Calculated properties

We ran r2SCAN on Zr6Zn5Ga (Immm) and found that its states at the Fermi level per eV per atom of its element (Zr 4d) is 0.88, its states at the Fermi level per eV per atom of its element (Zn 3d) is 0.012, its states at the Fermi level per eV per atom of its element (Ga 4s) is 0.027 and its states at the Fermi level per eV per atom of its element (Ga 4p) is 0.19. When Na4AlSbO6 (C2, No. 5) is calculated with r2SCAN, the mean Bader basin volume (Na) is 7.6 Å³, the mean Bader basin volume (Al) is 3.4 Å³, the mean Bader basin volume (Sb) is 9.3 Å³ and the mean Bader basin volume (O) is 14.7 Å³. When Na2PuBr5 (Cmcm, No. 63) is calculated with r2SCAN+rVV10 shifted to the HSE06 gap, the onset of direct absorption at 1 per μm is 3.66 eV, the computed onset above band gap is 0.16 eV, the onset of direct absorption at 10 per μm is 6.13 eV, the direct absorption at 589 nm is 0.00 per μm and the efficiency of an ideal solar cell 0.5 μm thick by direct absorption is 0.3 %. We ran r2SCAN on ordered Ba0.5Sr0.5In (Fm-3m, No. 225) and found that its mean Bader charge (Ba) is 1.08 e, its mean Bader charge (Sr) is 1.30 e and its mean Bader charge (In) is -1.19 e.